Computed values

ωB97M-V//r²SCAN+rVV10 with a CCSD(T) cluster correction gives the reaction O-SiH(NMe2)2* + H2O → O-SiH(NMe2)(OH)* + HNMe2 (co-reactant's ligand exchange; following O-H* + SiH(NMe2)3 → O-SiH(NMe2)2* + HNMe2; the grafted Si is bonded to one O of the surface) on hydroxylated (101) surface of α-cristobalite SiO2, 4.9 OH nm⁻², all single silanols (cell cross-section 1.63 nm² parallel to the surface) (remark: r2SCAN+rVV10 missed its lab check on barriers; a higher saddle may lie on the way; other bonds change too; the by-product is still bonded) a reverse reaction barrier relative to the adsorbed product state of 0.59 eV.
HSE06-D3(BJ)//r²SCAN+rVV10 gives the reaction Si-H* + SiH2(NEt2)2 → Si-SiH2(NEt2)* + HNEt2 (ligand exchange on a hydrogen-ended surface) on Si(100) (2×1) surface with two H per dimer, one on each dimer atom (cell cross-section 1.18 nm² parallel to the surface) (remark: not checked against measurements; a higher saddle may lie on the way; a lower path may exist; crowded by its periodic images; the by-product is still bonded; the saddle covers only part of the step; the saddle may be that of another motion) a reverse reaction barrier relative to the adsorbed product state of 0.21 eV.